Computed values

crystal  symmetry  system  theory  result
NbP (niobium phosphide)  No. 109  free-standing 0.67 nm thick (100) film, 4 atomic layers, with 2.6 Cl atoms/nm² adsorbed in an ordered layer on the top face  r2SCAN meta-GGA  Fermi-level DOS normalized per conductor atom 0.467 states/(eV atom)
TiSi2  Fddd  randomly placed Ir atoms on Ti sites, 2.9 per 100 lattice sites, or 9% of the Ti sites  LDA on PBEsol geometries  g(EF), electronic density of states per atom at the Fermi level 0.34 states/(eV atom)